DFT results

PBE0-D3(BJ) on r²SCAN+rVV10 geometries predicts that the reaction Si-O + NH3 → Si-NH2 + H-O of one molecule with one Si-O bond in amorphous SiO2 (at one 1.63 Å bond picked as typical, with the attacked Si bonded to 4 O, and the leaving O to 2 Si at an angle of 126° to the bond) (remark: barely checked against measurements; a learned potential made the glass; other bonds change too; probably about 0.2 eV too low, to judge by coupled cluster on molecules; includes the molecule's move from another atom, where it may react more easily) has an activation energy relative to the molecule's lowest-energy state next to the bond of 2.09 eV.
r²SCAN on r²SCAN+rVV10 geometries gives a free-standing (001) film of 3 cation layers cut from anatase (I41/amd) TiO2 (bare) (remark: not checked against measurements) a specific surface energy (mean of both faces) of 1.17 J/m^2 and an unsigned vacuum potential jump ΔV_vac between opposite faces of 0.00 eV.
r²SCAN-D4//ωB97X-D3(BJ) gives the gas-phase dissociative electron attachment e⁻ + HNO3 → HONO⁻ + O (parent molecule: nitric acid) (remark: not checked against measurements) a thermodynamic threshold (T = 0 K) of 3.01 eV.
rev-vdW-DF2//r²SCAN+rVV10 predicts that the reaction N-H* + Ru(EtCp)(dmpd) → N-Ru(dmpd)* + EtCpH (Ru(EtCp)(dmpd) = (2,4-dimethylpentadienyl)(ethylcyclopentadienyl)ruthenium) at a full inhibitor layer of acetylacetone (enol) (bound by Hacac + NH2* → C5H7O2* + NH3; 3.4 per nm²), less one molecule per cell, on amorphous Si3N4 with 4.3 NH2 and 4.3 NH per nm² (1.16 nm² cell) (remark: not checked against measurements; a spectator ligand has slipped on or left its metal; crowded by its periodic images; its edge-sharing tetrahedra may be unusually reactive; one patch of a glass that a learned potential made; the slab has a lower form) has an activation barrier from the adsorbed state of 3.50 eV.
RPBE ΔSCF on r²SCAN+rVV10 geometries predicts that a surface Mo atom (bonded to H and 10 Mo; level with the adsorbate-free surface's top heavy atom; one of 6 alike) beside the adsorbed product of the step SiH2* → SiH* + H* (earlier: SiH4 dissociates at its bond to H, then the fragment gives H to the face) on Mo(110) (clean surface) (areal coverage of 0.89 per square nanometer) (remark: its lab check passed, but had no case like this; the product may have lower forms) has a Mo 3d5/2 core-electron binding energy (CEBE) from EF on a scale anchored to one measured line of 227.71 eV and a Mo 3d5/2 chemical shift referenced to the substrate's own Mo 3d5/2 line of -0.19 eV.
PBEsol ΔSCF on r²SCAN+rVV10 geometries predicts that an O atom (in C5MoO5; bonded to C; O-C 1.16 Å; one of 3 alike) of the adsorbed product of the step Mo(CO)6 → Mo(CO)5* + CO* on Pt(111) (clean surface) (areal coverage of 0.94 per square nanometer) (remark: its lab check passed, but had no case like this; the program warned about the relaxation's electronic state; the product may have lower forms) has an O 1s core-electron binding energy (CEBE) from EF on a scale anchored to one measured line of 531.05 eV.
HSE06 hybrid DFT predicts that silicon on the aluminum site adjacent to an oxygen vacancy defect in θ-Al2O3 (most stable configuration of each charge state) (remark: the supercell may bias an open shell's anisotropy; not checked against measurements) has a formation energy change ΔE_form of the defect in charge state 0 for a -1.5% hydrostatic change in cell volume of -55 meV, a formation energy change ΔE_form of the defect in charge state 0 for a +1.5% hydrostatic change in cell volume of 47 meV, a formation enthalpy change of the defect in charge state 0 with -2% equibiaxial strain in the (001) plane of -166 meV, a formation enthalpy change of the defect in charge state 0 with +2% equibiaxial strain in the (001) plane of 94 meV, a change in defect formation energy at -1% strain under uniaxial stress along [100], charge state 0 of 36 meV and a change in defect formation energy at +1% strain under uniaxial stress along [100], charge state 0 of -39 meV.
r²SCAN with semicore states predicts that an In atom (bonded to 6 O at 2.19 to 2.32 Å) in non-crystalline In2O3 (defect-free, melt-quenched sample 4) (remark: such values missed their lab check, which had only other elements; a learned potential made the glass) has a ¹¹⁵In NQCC (C_Q) of 98 MHz.
HSE06 ΔSCF on r²SCAN geometries gives magnesium on the zirconium site in m-ZrO2 (charge -2, atom: O with 2 Zr at 2.00 to 2.09 Å and 1 Mg at 2.08 Å, 2.1 Å from the defect) (remark: such values missed their lab check) an O 1s BE shift referenced to the same crystallographic site in the pristine host of -0.87 eV and an O 1s BE shift referenced to the mean over O sites in the pristine host of -1.12 eV.
LAK on r²SCAN geometries predicts that an In atom (bonded to 6 O at 2.08 to 2.40 Å) in amorphous InGaZnO4 (defect-free, quenched sample 6) (remark: such values missed their lab check, which had only other elements; a learned potential made the glass; the sign means little, as η is near 1) has a ¹¹⁵In NQCC (C_Q) of 167 MHz.
r²SCAN+rVV10 predicts that polar orthorhombic (Pca21) HfO2 with Si on 6.25% of the cation sites ((111) film at -1% biaxial strain, one quasi-random Hf30Si2O64 cell, uniform polarization reversal with the polar and spacer layers swapping roles) has a mean anion shift relative to the cation sublattice of 0.409 angstrom and a path-averaged effective charge of an anion of -1.92 e.
r²SCAN-D4//ωB97X-D3(BJ) predicts that gaseous Rh(acac)2 (name: bis(acetylacetonato)rhodium) (remark: not checked against measurements) has an IE_v of 7.08 eV, an EA_v of 1.51 eV, an adiabatic EA of 1.54 eV and an anion VDE of 1.58 eV.
ωB97M-V without VV10//ωB97X-D3(BJ) gives gaseous PtCl(CO)2 (name: dicarbonylchloroplatinum) an electric dipole moment of 3.48 D.
B3LYP-D4/C-PCM predicts that the intermediate in the aqueous cleavage of the Si-H bond of Si(SiH3)3-H (a cluster model of silicon) by water (3 further explicit waters, in pure water, associative path; at this point: adduct) has an interatomic distance r(Si-H) for the bond to the departing group of 1.602 angstrom, a d(Si–O) of the new bond of 1.939 angstrom and an angle between the newly formed bond and the leaving-group bond of 178 °.
RPBE//rev-vdW-DF2 gives the reaction SiBrI* → SiBr* + I* on Si-terminated C54-TiSi2(111) (remark: not checked against measurements) a ΔE_rxn (species adsorbed separately) of -0.05 eV.
ωB97M-V without VV10//ωB97X-D3(BJ) predicts that gaseous Mg(tBu)Cl (name: (tert-butyl)chloromagnesium) has an electric dipole moment of 2.17 D.
r2SCAN meta-GGA gives an O atom (bonded to 4 Zn at 1.92 to 1.99 Å) in amorphous In-Zn oxide (In:Zn = 1:1) (defect-free, quenched sample 4) (remark: such values missed their lab check; a learned potential made the glass) a nuclear quadrupole coupling constant C_Q of ¹⁷O of -1.12 MHz and an asymmetry ηQ of the quadrupole coupling tensor of 0.66.
PBE0-D3(BJ)//ωB97X-D3(BJ) predicts that the gas-phase dissociative electron attachment e⁻ + SiH3(NEtMe) → SiH3⁻ + NEtMe (remark: not checked against measurements) has a thermodynamic threshold (T = 0 K) of 2.25 eV.
transition-state theory on optB88-vdW//r²SCAN+rVV10 predicts that the reaction RuO4 → RuO3* + O* at a full inhibitor layer of acetylacetone (enol) (bound by Hacac → C5H7O2* + ½ H2; 2.7 per nm²) on bare Cu(111) slab (lateral cell area 1.48 nm², under 10 Pa of gas) (remark: not checked against measurements; the inhibitors move aside, over an unknown barrier; the product can fall back, so it assumes a further step that takes 1 s; with estimated vibrations) has a log10 of the net rate per site in s⁻¹ at 150 °C, for this reaction in the absence of competing ones of -7.0, a log10 of the net rate per site in s⁻¹ at 250 °C, for this reaction in the absence of competing ones of -5.5 and a log10 of the net rate per site in s⁻¹ at 350 °C, for this reaction in the absence of competing ones of -4.5.
r2SCAN meta-GGA predicts that an In atom (bonded to 6 O; 3.17 Å from the defect) at an O vacancy holding two H (charge 0; as two H on metals; the missing O was bonded to 2 In and 1 Zn; nearest metals In at 2.1 Å, In at 2.1 Å, Zn at 2.2 Å, In at 3.2 Å and Zn at 3.2 Å) in amorphous indium gallium zinc oxide with an atomic ratio of In:Ga:Zn = 5:1:3 (remark: such values missed their lab check, which had only other elements; a learned potential made the glass) has a ¹¹⁵In NQCC (C_Q) of 78 MHz and an asymmetry ηQ of the quadrupole coupling tensor of 0.72.
ωB97M-V//ωB97X-D3(BJ) gives RuHCl3⁻(g) → RuHCl2⁻(g) + Cl(g) (remark: not checked against measurements; a ground state's spin is unsure) a D(0 K) of 3.20 eV.
harmonic transition-state theory on r²SCAN+rVV10//rev-vdW-DF2 gives the dissociation step *CCCHCHCC → *CCHCHCC + *C on the (110) facet of NiAl terminated by both Al and Ni (remark: the same calculation in rev-vdW-DF2 missed its lab check on barriers) a log10(kf/s⁻¹) at 200 °C of -7.2, a log10(kf/s⁻¹) at 300 °C of -3.7, a log10(kf/s⁻¹) at 400 °C of -1.3 and a log10(k_rev/s⁻¹) at 300 °C, per site at unit coverages of 1.0.
r²SCAN+rVV10 predicts that Cu_4 adsorbed on the (2×1) O/W(110) surface with 0.50 ML O in triply coordinated sites (energetically preferred 3D or upright adsorption geometry) has a closest Cu···Cu contact within the cluster of 2.30 angstrom, a shortest interatomic distance to W in the surface of 2.52 angstrom, a cluster net charge from Bader analysis of -0.17 e, a sum of the Hirshfeld spin moments of the cluster atoms of 0.0 μB and a cluster–support adhesion energy, E_adh (gas-phase cluster fixed in the adsorbed geometry as reference, positive for binding) of 7.00 eV.
optB88-vdW//rev-vdW-DF2 predicts that O2* → 2 O* on Cp-precovered Rh(111) (1.9 Cp/nm²) (1.57 nm² surface supercell) (remark: the same calculation in rev-vdW-DF2 missed its lab check on clean surfaces' barriers) has a transition-state energy relative to the adsorbed reactant of 0.05 eV and a reverse activation barrier from the separately adsorbed products of 2.58 eV.